Li2AgSn (Fm-3m, cubic), lattice parameters set to Rh2AgSn values by SCAN -> D(E) averaged from about 0.2 eV below to about 0.2 eV above EF 0.257 states/eV per atom, average electron speed at the Fermi level 11.69 10⁵ m/s
HfSn2 (Cmcm, orthorhombic), (001) in-plane biaxial strain of -1.5% by DFT-PBEsol -> D(E) averaged from about 0.2 eV below to about 0.2 eV above EF 0.369 states/eV per atom, energy relative to the unstrained structure 3.947 meV/atom, mean biaxial stress (tension positive) -2.002 GPa
Ti4Ru (I4/m, tetragonal), lattice parameters set to Zr4Ru values by WC -> D(E) averaged from about 0.2 eV below to about 0.2 eV above EF 1.747 states/eV per atom
LaSc4 (I4/mmm, tetragonal), +2.4% [001] uniaxial strain, lateral dimensions fixed by AM05 -> D(E) averaged from about 0.2 eV below to about 0.2 eV above EF 1.909 states/eV per atom
InSn (P4/mmm, tetragonal), +2% [100] uniaxial strain, lateral dimensions fixed by DFT-HSE06 -> D(E) averaged from about 0.2 eV below to about 0.2 eV above EF 0.442 states/eV per atom, average electron speed at the Fermi level 12.13 10⁵ m/s, σ (uniaxial, tension positive) 1.647 GPa
LaPd2Au4 (I4/mmm) by HSE12 -> D(E) averaged from about 0.2 eV below to about 0.2 eV above EF 0.325 states/eV per atom
WCo (Pmma, orthorhombic), (001) in-plane biaxial strain of +0.75% by r²SCAN+rVV10 -> D(E) averaged from about 0.2 eV below to about 0.2 eV above EF 0.815 states/eV per atom, average electron speed at the Fermi level 3.983 10⁵ m/s, energy relative to the unstrained structure 2.508 meV/atom, mean biaxial stress (tension positive) 4.297 GPa
Sb3Se2 (R-3m), -3.6% biaxial strain in the (0001) plane by GAM (remark: doubtful: it relaxed to a cell whose proportions differ from the given one's by over 8%) -> D(E) averaged from about 0.2 eV below to about 0.2 eV above EF 0.714 states/eV per atom, energy relative to the unstrained structure 11.58 meV/atom, mean biaxial stress (tension positive) -1.457 GPa
ZrCu2Cd (Fm-3m, cubic) by DFT-PBEsol -> D(E) averaged from about 0.2 eV below to about 0.2 eV above EF 0.356 states/eV per atom, average electron speed at the Fermi level 5.503 10⁵ m/s
Pd3InSnBi (R3, rhombohedral) by DFT-r2SCAN -> D(E) averaged from about 0.2 eV below to about 0.2 eV above EF 0.366 states/eV per atom
Ta2GaC (R3m) by rev-vdW-DF2 -> D(E) averaged from about 0.2 eV below to about 0.2 eV above EF 0.350 states/eV per atom, average electron speed at the Fermi level 5.459 10⁵ m/s
TiPtAl5 (P4/mmm, tetragonal) by MS2 -> D(E) averaged from about 0.2 eV below to about 0.2 eV above EF 0.453 states/eV per atom
ZrNiGe (P4/nmm) by DFT-HSE06 -> D(E) averaged from about 0.2 eV below to about 0.2 eV above EF 0.327 states/eV per atom
Sc2O (P-3m1, trigonal) by DFT (LDA) -> D(E) averaged from about 0.2 eV below to about 0.2 eV above EF 0.952 states/eV per atom, average electron speed at the Fermi level 2.365 10⁵ m/s
Rb2NaCaF6 (Fm-3m, cubic) by mBEEF (remark: doubtful: the average over energy may be far from the value at the Fermi level itself, and can even change the other way) -> D(E) averaged from about 0.2 eV below to about 0.2 eV above EF 2.175 states/eV per atom
D022 VPt3 (I4/mmm), +0.75% uniaxial strain along [110] by DFT-r2SCAN -> D(E) averaged from about 0.2 eV below to about 0.2 eV above EF 0.766 states/eV per atom, average electron speed at the Fermi level 3.934 10⁵ m/s, DOS spin polarization near EF 43.92 %, largest local spin magnetic moment μ_spin 1.346 Bohr magnetons, energy relative to the unstrained structure 0.947 meV/atom, σ (uniaxial, tension positive) 2.613 GPa; vs expt.: unstrained VPt3 (phase not stated): ordered moment 1 μB (for V, 1.7 K, atomically ordered)
LaPtIn3 (I4mm, tetragonal), (001) in-plane biaxial strain of +1% by r²SCAN+D3(BJ)-ATM+SOC -> D(E) averaged from about 0.2 eV below to about 0.2 eV above EF 0.462 states/eV per atom, energy relative to the unstrained structure 0.307 meV/atom, mean biaxial stress (tension positive) 0.141 GPa
NbMo2 (Cmme, orthorhombic) by DFT (LDA) -> D(E) averaged from about 0.2 eV below to about 0.2 eV above EF 0.579 states/eV per atom
LaNiGa (C2/m, monoclinic) by DFT-r2SCAN -> D(E) averaged from about 0.2 eV below to about 0.2 eV above EF 0.682 states/eV per atom, direction-averaged Drude plasma frequency 4.064 eV, ρ × λ (directional average) 13.68 10⁻¹⁶ Ω m²
CSi3 (P3m1) by TASK -> D(E) averaged from about 0.2 eV below to about 0.2 eV above EF 0.153 states/eV per atom, average electron speed at the Fermi level 4.840 10⁵ m/s
Nb4AuAlC2 (P-6m2, hexagonal) by TPSS -> D(E) averaged from about 0.2 eV below to about 0.2 eV above EF 0.380 states/eV per atom
TiMoAlN (P-6m2) by DFT (LDA) -> D(E) averaged from about 0.2 eV below to about 0.2 eV above EF 0.480 states/eV per atom
TaNi6Ga (P-6m2) by SCAN+rVV10 -> D(E) averaged from about 0.2 eV below to about 0.2 eV above EF 0.421 states/eV per atom
Fe2AlSi (P4/mmm), -2.4% biaxial strain in the (100) plane by DFT-PBEsol -> D(E) averaged from about 0.2 eV below to about 0.2 eV above EF 0.827 states/eV per atom, average electron speed at the Fermi level 2.892 10⁵ m/s, energy relative to the unstrained structure 15.94 meV/atom, mean biaxial stress (tension positive) -10.26 GPa
WS2 (tungsten(IV) sulfide) (R-3m, rhombohedral) by optB86b-vdW -> D(E) averaged from about 0.2 eV below to about 0.2 eV above EF 0.359 states/eV per atom, average electron speed at the Fermi level 4.539 10⁵ m/s
Ba2SrNa (P4mm), on the lattice of Ba2SrCa by HISS -> D(E) averaged from about 0.2 eV below to about 0.2 eV above EF 1.126 states/eV per atom, average electron speed at the Fermi level 2.784 10⁵ m/s
HgWN2 (P63/mmc, hexagonal) by DFT-HSE06 -> D(E) averaged from about 0.2 eV below to about 0.2 eV above EF 0.262 states/eV per atom
Co2PdPt5 (I4/mmm, tetragonal), +2.4% [001] uniaxial strain, lateral dimensions fixed by r²SCAN+rVV10 -> D(E) averaged from about 0.2 eV below to about 0.2 eV above EF 0.782 states/eV per atom, DOS spin polarization near EF -20.29 %, largest local spin magnetic moment μ_spin 2.290 Bohr magnetons, σ (uniaxial, tension positive) 7.526 GPa
AgNbMoAl (P4mm, tetragonal) by DFT-r2SCAN -> D(E) averaged from about 0.2 eV below to about 0.2 eV above EF 0.762 states/eV per atom, average electron speed at the Fermi level 3.311 10⁵ m/s, direction-averaged Drude plasma frequency 4.056 eV, ab-plane unscreened plasma frequency 4.547 eV, ωp ∥ c 2.830 eV, ρ × λ (directional average) 11.89 10⁻¹⁶ Ω m²
In3AlSb2As2 (R3m, rhombohedral), (0001) in-plane biaxial strain of +2.4% by TPSS -> D(E) averaged from about 0.2 eV below to about 0.2 eV above EF 0.037 states/eV per atom
CdSc4C2S (P-6m2, hexagonal), lattice parameters set to MgSc4C2S values by DFT-HSE06 -> D(E) averaged from about 0.2 eV below to about 0.2 eV above EF 0.331 states/eV per atom
Zr2Sn (I4/mcm, tetragonal) by DFT-PBEsol -> D(E) averaged from about 0.2 eV below to about 0.2 eV above EF 0.515 states/eV per atom, shear modulus (VRH average) 71.22 GPa, E_Hill 176.3 GPa, c11 180.2 GPa, c12 74.75 GPa, c13 68.74 GPa